DFT results

We ran DFT (r2SCAN) on Fe on Ga's site next to P on N's site in wurtzite GaN in P63mc (charge +1, C3v symmetry, local vibrational mode: the 2nd highest of 2, 2-fold degenerate, in a phonon gap) (remark: its lab check passed, but had no case like this) and found that its harmonic wavenumber is 422 cm-1.
We ran DFT (PBEsol) on the band of the Si-O stretch of OH bonded to Si (mixed with the antisymmetric Si-N stretch of NH bonded to two Si; motion of the slab's own bonds; 15 modes per cell) on β-Si3N4(0001) with 6.0 OH and 6.0 NH per nm² (1.5 nm² cell) (remark: such values missed their lab check in r2SCAN+rVV10) and found that its harmonic wavenumber (intensity-weighted mean) is 922 cm-1.
We ran DFT (PBEsol) on the band of the Ge-Si stretch of SiH3 bonded to Ge (mixed with the motion of the slab's own bonds; one mode per cell) at the reacting site after the step Si2H6(g) → SiH3* + SiH3* (at neighbouring atoms of two dimers in one row (bare Si and bare Ge)) on (2×1) Si(001) with H termination everywhere else (cell area 2.4 nm²) (remark: the product may have lower forms; less sure, as it couples to atoms that were held) and found that its harmonic wavenumber is 341 cm-1.
We ran RPBE at r²SCAN's lattice on the As_Si-B_Si complex in α-quartz SiO₂ in #154 (charge 0, C1 symmetry, local vibrational mode: the highest of 3, in a phonon gap) (remark: its lab check passed, but had no case like this; the structure may be metastable in r2SCAN) and found that its harmonic wavenumber is 919 cm-1.
We ran r²SCAN+rVV10 on the band of the antisymmetric deformation of CH3 bonded to Si (6 modes per cell) at the reacting site after the step O-H* + SiMe3Cl → O-SiMe3* + HCl on hydroxylated α-Al₂O₃(0001) (15.3 bridging OH/nm²) (cell area 1.4 nm²) (remark: such values missed their lab check in r2SCAN+rVV10; the product may have lower forms) and found that its harmonic wavenumber (intensity-weighted mean) is 1470 cm-1 and its harmonic wavenumber with D in place of H is 1061 cm-1.
When the band of the rock of CH3 bonded to N (the 3rd highest in wavenumber of 3 such; 2 modes per cell) at the reacting site after the step O-H* + SiMe2(NMe2)2 → O-SiMe2(NMe2)* + HNMe2 on hydroxylated m-HfO₂(1̄11) surface (OH coverage: 2.3 nm⁻² terminal, 2.3 nm⁻² bridging) (cell area 1.3 nm²) is calculated with DFT (PBEsol) (remark: such values missed their lab check in r2SCAN+rVV10; the product may have lower forms), the harmonic wavenumber (intensity-weighted mean) is 1088 cm-1.
We ran HSE06 at r²SCAN's lattice on the C_O-Nb_Zr complex in m-ZrO₂ (charge -1, at a 4-fold site of O, C1 symmetry, local vibrational mode: the only one, mainly a stretch of Nb-C) (remark: its lab check passed, but had no case like this) and found that its harmonic wavenumber is 906 cm-1.
We ran ωB97X-D3(BJ) on gaseous CrO3⁺ (doublet, cation of: chromium trioxide) and found that its harmonic wavenumber (mode 1 of 6 in ascending order) is 251 cm-1, its harmonic wavenumber (mode 2 of 6 in ascending order) is 253 cm-1, its harmonic wavenumber (mode 3 of 6 in ascending order) is 418 cm-1, its harmonic wavenumber (mode 4 of 6 in ascending order) is 765 cm-1, its harmonic wavenumber (mode 5 of 6 in ascending order) is 1039 cm-1 and its harmonic wavenumber (mode 6 of 6 in ascending order) is 1109 cm-1.